reaction Ru(MeCp)2(g) + 5 chd(g) → Ru(s) + 5 C6H6(g) + 6 C2H4(g), chd: 1,3-cyclohexadiene | r2SCAN+rVV10//rev-vdW-DF2 (remark: this method missed its lab check, putting depositions too far uphill) | electronic reaction energy: 0.61 eV | reaction free energy with each gas at 1 bar (200 °C): -3.46 eV | reaction free energy with each gas at 1 bar (300 °C): -4.22 eV | reaction free energy with each gas at 1 bar (400 °C): -4.99 eV